DFT results

The (11-20) facet of rhombohedral Ru2NiCu in R-3m (3.9 Å thin film) was studied in PBE, where its density of states within about 0.2 eV of the Fermi level equals 1.842 states/eV per atom. The (11-20) facet of rhombohedral CdGePAs in R3m (6.2 Å thin film) was studied in PBEsol, where its density of states within about 0.2 eV of the Fermi level equals 0.321 states/eV per atom.